DFT results

| compound | case | method | remark | core-level Zn 2p binding-energy shift (relative to its element's mean in the defect-free film) [eV] |
|---|---|---|---|---|
| low-density a-InGaZnO4 model with ρ = 5.53 g·cm⁻³ | Zn atom (with a share of the trapped electrons; neighbours O at 1.88 Å; H at 1.64 Å; nearest metal In at 2.58 Å; 1.64 Å from the defect) at an O vacancy holding one H (charge -1; as H on metal; the missing O was bonded to 1 Ga and 2 Zn; nearest metals Zn at 1.8 Å, Zn at 2.5 Å, Ga at 2.7 Å, Zn at 3.4 Å and Ga at 3.8 Å) | HSE06 ΔSCF on r2SCAN geometries | not checked against measurements; a learned potential made the glass; metals trap two of the electrons, and in HSE06 such forms are almost never as stable as charge +1; without the cell's charged background, about 0.2 eV higher per unit of positive charge | 0.58 |